Calculated properties

HSE06 gives the (101̄) facet of BaAg₂SnSe₂S₂ [C2] (top layer SeS, then Ag, from the bulk band edges) an ionization potential of 5.1 eV.